Beryllium on the indium site neighboring an interstitial hydrogen atom in indium phosphide (defect charge of 0) was studied in r²SCAN, where its q_Bader(P) at 2.5 Å from the defect centre (mean of 3 atoms, lower-valued of 2 distinct sets there) equals -1.13 e, its Bader charge on a single P atom at 2.5 Å from the defect centre, the higher of 2 distinct values there equals -0.09 e, its mean Bader charge per atom for 3 In atoms lying 4.0 Å from the defect center equals 0.82 e, its mean Bader charge per atom for 4 In atoms lying 4.1 Å from the defect center equals 0.83 e and its mean Bader charge per atom for 3 In atoms lying 4.5 Å from the defect center equals 0.81 e.
Within r²SCAN, nitrogen on the phosphorus site neighboring an interstitial hydrogen atom in gallium phosphide (defect charge of -1) is found to have a mean Bader charge per atom for 3 P atoms lying 4.6 Å from the defect center of -0.81 e.